DFT results

| crystal | symmetry | case | functional | remark | result |
|---|---|---|---|---|---|
| B2 AlCo | Pm-3m, no. 221 | Ni replacing Co, Ni doping level: 25% | DFT-r2SCAN | - | density of states N(E) averaged over approximately EF ± 0.4 eV 0.360 states/eV per atom; spin polarization P close to the Fermi level 36.83 %; total magnetization of the cell 1.688 μB; maximum local spin moment 0.638 μB |
| Sn3Pb3Ca2 | P-4m2, no. 115 | Y replacing Ca (next to 4 Pb and 8 Sn), Y doping level: 25% | DFT (LDA) | doubtful | density of states N(E) averaged over approximately EF ± 0.4 eV 0.458 states/eV per atom |
| MoW2NbSe8 | Pmm2, no. 25 | S replacing Se (next to 2 Mo and 1 W), 1 of 16 replaced | PBE+D3(BJ) | doubtful | density of states N(E) averaged over approximately EF ± 0.4 eV 0.264 states/eV per atom |
| ZrOs2 | P63/mmc | W substituting for Zr, 1 in 12 | DFT-PBEsol | - | density of states N(E) averaged over approximately EF ± 0.4 eV 0.874 states/eV per atom |
| NbSiC2 | P63mc, no. 186 | N replacing C (next to 3 Nb and 1 Si), 1 of 16 replaced | DFT-PBE | - | density of states N(E) averaged over approximately EF ± 0.4 eV 0.383 states/eV per atom |
| AgCo2Ta | P4/mmm, no. 123 | vanadium replacing Ta, V doping level: 12.5% | optB86b-vdW | - | density of states N(E) averaged over approximately EF ± 0.4 eV 0.539 states/eV per atom |
| Hf2TiN3 | Immm | Ta substituting for Hf, 25% Ta | DFT-PBEsol | - | density of states N(E) averaged over approximately EF ± 0.4 eV 0.385 states/eV per atom |
| TaW2MoP4 | Pmm2 | - | DFT-PBE | - | density of states N(E) averaged over approximately EF ± 0.4 eV 0.406 states/eV per atom |